First-principles data

RuV2O6 (#136) | r2SCAN | E_form: -2.15 eV/atom
K2MnCl5 (P4/mmm), transition: Néel | r²SCAN linear response, mean field | Néel temperature in the mean-field approximation (linear response): 280 K
PdF2 (#227) | PBE | calculated electronic band gap: 0.92 eV
CsRbO (#160) | AFQMC on cohesion (with the RPA's size correction) | atomisation energy per atom calculated with AFQMC: 2.51 eV/atom | fraction of the cohesive energy due to electron correlation: 66 %
TiNbRu2 (R-3m) | PBE | ρ: 9.29 g/cm3 | E_coh: 6.91 eV/atom | DOS at the Fermi level: 1.08 per eV per atom
NbP2 (#12) | r2SCAN | magnetization M: 0.00 μB/atom
TlSnF3 (#7) | HSE06 | calculated min. direct gap: 3.90 eV
CuCr2S3Cl (#166) | r2SCAN | E_form: -0.97 eV/atom
NiMnF4 (#13), element: Ni | r²SCAN+U+V (U and V by linear response) | band gap calculated with r²SCAN+U+V: 4.40 eV
Lu2Sc3Cu5Ge5 (#160) | r2SCAN | average volume per atom: 17.1 A^3/atom
TiTeI (R3m) | r²SCAN+rVV10 | average volume per atom: 29.8 A^3/atom
CsAlGeO4 (P31c) | PBE | E_form: -2.23 eV/atom